Simulation summary

sapphire (Al₂O₃), C–C complex (C_O–C_O), q = -1, S = 1/2, approximately C1 symmetry by DD-PBE0 on HSE06 geometries -> N↑ − N↓ summed over all Al atoms 0.17 electrons, N↑ − N↓ summed over all C atoms 0.71 electrons, N↑ − N↓ summed over all O atoms 0.12 electrons
wurtzite AlN [P6₃mc], Ti–Zn complex (Ti_Al–Zn_Al), charge state +1, total spin 1/2, point group approx. Cs by HSE -> N↑ − N↓ summed over all Al atoms 0.00 electrons, N↑ − N↓ summed over all N atoms 0.95 electrons, N↑ − N↓ summed over all Ti atoms 0.00 electrons, N↑ − N↓ summed over all Zn atoms 0.05 electrons